compound, symmetry, system, method, remark, core-level Cl 2p binding-energy shift (relative to Cl on S's site at charge +1) [eV]
2H-tungsten(IV) sulfide, P6_3/mmc, "S vacancy defect next to a Cl dopant on a S site (Vac_S–Cl_S), 2H polytype, at the measured lattice, charge -1, atom: Cl with 3 W at 2.43 to 2.44 Å and 2 S at 3.10 Å, part of the defect", HSE06 ΔSCF on r²SCAN geometries, "such values missed their lab check, which had only other elements", -1.19